First-principles data

r2SCAN meta-GGA predicts that tetragonal Mg₂Pt₃Sn₂ (space group No. 115) has a net magnetization of 0.00 μB/atom.
r2SCAN+rVV10 gives Ge3Se2S (space group P3m1) a formation energy of -0.19 eV per atom.
r2SCAN+rVV10 predicts that Tl2MnGeTe4 (space group I-42m) has a maximum magnetic moment on an individual atom of 4.37 μ_B, a magnetisation μ0M of 0.00 T and a FM stabilisation energy against the most favourable competing order of -22 meV per magnetic atom.
derived from the RPA on a second structure type (on r2SCAN's orbitals) gives tetragonal AsKMg (space group No. 129) an absolute value of the energy difference ΔE with respect to the half-Heusler (C1_b) polymorph in the random-phase approximation of 382 meV per atom.